{"compound": "4H-silicon carbide", "space_group": "P6_3mc, hexagonal", "system": "vanadium atom occupying a silicon lattice site, 4H polytype, charge -1, spin 1, on the quasi-cubic site of Si, about C3v symmetry", "method": "HSE06", "total net spin on carbon atoms [electrons]": 0.01, "total net spin on silicon atoms [electrons]": 0.11, "total net spin on vanadium atoms [electrons]": 1.88}